{"formula": "Mg16InAl12", "sg": "Cm", "xc": "r2SCAN meta-GGA", "B_0 [GPa]": 54}
{"formula": "La2MnPt3Ga4", "sg": "P-4m2", "xc": "r2SCAN meta-GGA", "B_0 [GPa]": 113}
{"formula": "Ti4PdAl5", "sg": "P4/mmm", "xc": "r2SCAN meta-GGA", "B_0 [GPa]": 123}
{"formula": "CaNbO4", "sg": "P-1", "xc": "r2SCAN meta-GGA", "B_0 [GPa]": 98}
{"formula": "YPd4Pt", "sg": "C2/m", "xc": "r2SCAN meta-GGA", "B_0 [GPa]": 159}
{"formula": "La4Sn2C", "sg": "I4/mmm", "xc": "r2SCAN meta-GGA", "B_0 [GPa]": 55}
{"formula": "Hf3AuC", "sg": "Cmcm", "xc": "r2SCAN meta-GGA", "B_0 [GPa]": 169}
{"formula": "YPdPt2Ga2", "sg": "P-3m1", "xc": "r2SCAN meta-GGA", "B_0 [GPa]": 136}
{"formula": "SrRhGa3", "sg": "P63/mmc", "xc": "r2SCAN meta-GGA", "B_0 [GPa]": 75}
{"formula": "Yb2Cu2In", "sg": "P4/mbm", "xc": "r2SCAN meta-GGA", "B_0 [GPa]": 61}
{"formula": "Sr2MnAsO6", "sg": "I4/m", "xc": "r2SCAN+U", "B_0 [GPa]": 156}
{"formula": "SrZn2Si2", "sg": "I4/mmm", "xc": "r2SCAN meta-GGA", "B_0 [GPa]": 72}
{"formula": "SrCa2F6", "sg": "I4/mmm", "xc": "r2SCAN meta-GGA", "B_0 [GPa]": 84}
{"formula": "gallium niobate (GaNbO4)", "sg": "C2/m", "xc": "r2SCAN meta-GGA", "B_0 [GPa]": 188}
{"formula": "Rb2CeSc2Se6", "sg": "C2/m", "xc": "r2SCAN+rVV10", "B_0 [GPa]": 34}
{"formula": "ThCr2Si2-type YIr2Si2", "xc": "r2SCAN meta-GGA", "B_0 [GPa]": 188}
{"formula": "Nb2Fe3Si", "sg": "P63/mmc", "xc": "r2SCAN meta-GGA", "B_0 [GPa]": 179}
{"formula": "YScNiZn", "sg": "F-43m", "xc": "r2SCAN meta-GGA", "B_0 [GPa]": 85}
{"formula": "MnFeRuAs", "sg": "F-43m", "xc": "r2SCAN meta-GGA", "B_0 [GPa]": 175}
{"formula": "Sc5Co4Si10", "sg": "P4/mbm", "xc": "r2SCAN meta-GGA", "B_0 [GPa]": 139}
{"formula": "BaCuS3", "sg": "P21", "xc": "r2SCAN+rVV10", "B_0 [GPa]": 47}
{"formula": "Ag5AuZn6", "sg": "Immm", "xc": "r2SCAN meta-GGA", "B_0 [GPa]": 111}
{"formula": "NiPdTe", "sg": "Pnma", "xc": "r2SCAN meta-GGA", "B_0 [GPa]": 130}
{"formula": "BaMnAsF", "sg": "P4/nmm", "xc": "r2SCAN meta-GGA", "B_0 [GPa]": 53}